Simulation summary

Calculations on ScVMo4 (C2/m) with PET-OMat-S (machine-learned potential) (remark: without LO-TO splitting) yield a highest zone-center phonon frequency of 277 cm⁻¹.

Calculations on TiAu2In (P4/mmm) with DFT (PBEsol) (remark: without LO-TO splitting) yield a highest zone-center phonon frequency of 224 cm⁻¹.

With MACE-MPA-0 (machine-learned potential), we obtain for WSO6 (Cmmm, orthorhombic) (remark: without LO-TO splitting) a highest zone-center phonon frequency of 945 cm⁻¹.

Calculations on C3H20N4O10 (Fmm2, orthorhombic) with PET-OMat-S+D3(BJ) (machine-learned potential) (remark: without LO-TO splitting) yield a highest zone-center phonon frequency of 3421 cm⁻¹.